Computed values

formula  space group  theory  result
(001)-oriented ScHg2Sn surface  Cmcm, orthorhombic  r2SCAN+rVV10  electron work function 4.22 eV
La<sub>2</sub>MgNiO<sub>5</sub>  P2<sub>1</sub>/m  r2SCAN+U  site magnetic moment (max.) 1.67 Bohr magnetons; net magnetization 0.00 T; E(lowest non-FM order) − E(FM) -48.7 meV per magnetic atom
SrCuIn<sub>5</sub>  C2/c  r2SCAN meta-GGA  magnetic moment per atom 0.00 μ_B/atom
Ca2La3Ge5  Cmcm  r2SCAN meta-GGA  heat of formation -0.85 eV atom⁻¹